| Compound | Symmetry | System | Functional | Remark | Result |
|---|---|---|---|---|---|
| the gas-phase reaction GaCl2(OMe) → GaCl2 + OMe | - | - | PBE0-D3(BJ) | not checked against measurements | bond dissociation enthalpy at 298 K 332.4 kJ/mol; reaction entropy at 298 K and 1 bar 163 J/(mol K) |
| gas-phase reaction Rh(C5Me5)(chd) → Rh(chd) + C5Me5 | - | chd: 1,3-cyclohexadiene | ωB97M(2)//PBE0-D3(BJ) | not checked against measurements; far from the other functionals; a structure keeps a stray imaginary mode | bond dissociation enthalpy at 298 K 488.3 kJ/mol |
| 3C-SiC | F-43m | N migration by the interstitial mechanism, path: the lowest for long-range travel, charge 0 | r²SCAN | a rival form or path lies close; not checked against measurements | lowest principal value of the saddle's elastic dipole less the ground state's orientation average (positive if it expands the crystal) -20.1 eV; middle principal value of the saddle's elastic dipole less the ground state's orientation average (positive if it expands the crystal) -4.0 eV; highest principal value of the saddle's elastic dipole less the ground state's orientation average (positive if it expands the crystal) 11.4 eV |
| tetragonal Al₂Cu | I4/mcm, no. 140 | interstitial H paired with interstitial O, theta phase, supercell of 96 atoms when defect-free | PBEsol on rescaled r²SCAN geometries | not checked against measurements; only an order of magnitude, with no vibrational entropy | log10 of the equilibrium pairing constant (the pairs' concentration over the product of the lone atoms', all per host atom, in dilute solution at 100 °C) 2.1; log10 of the equilibrium pairing constant (the pairs' concentration over the product of the lone atoms', all per host atom, in dilute solution at 400 °C) 1.7 |
| gaseous ethylmethylamine (HNEtMe) | - | C atom (bonded to 2 H, N and C), free gas-phase molecule | r²SCAN+rVV10 | - | shortest bond length C-H 1.10 Å; longest bond length C-H 1.11 Å; bond length C-N 1.45 Å; bond length C-C 1.52 Å |
| CH₃CH(CH₃)NC(CH₃)N(ads) on NiAl(110) with Al/Ni termination | - | - | optB88-vdW//rev-vdW-DF2 | the same calculation in rev-vdW-DF2 missed its lab check | formation energy (against CH4(g), NH3(g) and H2(g)) 3.25 eV |
| amorphous In-Ga-Zn oxide (In:Ga:Zn = 2:1:2) | - | O atom (bonded to 3 In and 1 Zn at 2.10 to 2.28 Å), defect-free, quenched sample 4 | r²SCAN | such values missed their lab check; a learned potential made the glass | quadrupole coupling C_Q of ¹⁷O 3.75 MHz; field-gradient asymmetry η 0.60 |
| amorphous InGaZnO4 of low density (5.24 g/cm³) | - | O atom (bonded to 1 Ga and 2 Zn; to 1 In and 2 Zn without the defect; 2.41 Å from the defect) at an O vacancy (charge +2; the missing O was bonded to 2 Ga and 1 Zn; nearest metals Ga at 1.8 Å, Ga at 2.0 Å, Zn at 2.3 Å, Zn at 3.0 Å and Zn at 3.7 Å) | HSE06 on r²SCAN geometries | such values missed their lab check; a learned potential made the glass; includes a lasting rearrangement of the glass | quadrupole coupling C_Q of ¹⁷O 4.57 MHz |